DFT results

Within PBEsol on HSE06 geometries, a pair made of C incorporated on the Si sublattice and the O self-interstitial (C_Si–O_i) in low quartz (silica) (charge +1, spin 1/2, about C1 symmetry, nucleus: Si with 4 O at 1.61 Å, 3.2 Å from the atom with the most spin) (remark: the isotropic part lacks core polarization) is found to have an isotropic ²⁹Si hyperfine parameter A_iso of 0.55 MHz and a ²⁹Si anisotropic HFCC A_aniso (A∥ = A_iso + 2A_aniso) of -0.33 MHz.

Within r2SCAN on HSE06 geometries, a pair made of P incorporated on the Si sublattice and P incorporated on the Si sublattice (P_Si–P_Si) in β-silicon nitride (charge -1, spin 1/2, about C1 symmetry, nucleus: Si with 4 N at 1.73 to 1.76 Å, 2.99 Å from the atom with the most spin) (remark: this charge is never the stable one; the isotropic part lacks core polarization) is found to have an isotropic ²⁹Si hyperfine parameter A_iso of -35.2 MHz and a ²⁹Si anisotropic HFCC A_aniso (A∥ = A_iso + 2A_aniso) of -1.63 MHz.

Ni on Si's site in 4H-SiC [P63mc] (4H polytype, charge -2, spin 1, on the hexagonal site of Si, about C3v symmetry, nucleus: Si with 4 C at 1.81 to 1.91 Å, 3.05 Å from the atom with the most spin, mean of 3 alike) was studied in hybrid DFT (HSE06) (remark: the isotropic part lacks core polarization), where its isotropic ²⁹Si hyperfine parameter A_iso equals -7.74 MHz and its ²⁹Si anisotropic HFCC A_aniso (A∥ = A_iso + 2A_aniso) equals -0.79 MHz.

A pair made of a substitutional Ge atom and a C interstitial defect (Ge_Si–C_i) in diamond cubic silicon [No. 227] (charge -1, spin 1/2, about Cs symmetry, nucleus: Si with 4 Si at 2.36 to 2.43 Å, 5.72 Å from the atom with the most spin) was studied in PBEsol on HSE06 geometries (remark: the isotropic part lacks core polarization), where its isotropic ²⁹Si hyperfine parameter A_iso equals -64.3 MHz and its ²⁹Si anisotropic HFCC A_aniso (A∥ = A_iso + 2A_aniso) equals -3.20 MHz.

A vacancy of Ge next to a vacancy of Si in zinc-blende SiGe [F-43m] (an ordered alloy, charge -3, spin 1/2, about C1 symmetry, nucleus: Si with 4 Ge at 2.41 to 2.45 Å, 5.57 Å from the atom with the most spin) was studied in hybrid DFT (HSE06) (remark: sensitive to the k-mesh; rough, as it's sensitive to the k-mesh; the isotropic part lacks core polarization), where its isotropic ²⁹Si hyperfine parameter A_iso equals -32.0 MHz and its ²⁹Si anisotropic HFCC A_aniso (A∥ = A_iso + 2A_aniso) equals -4.13 MHz.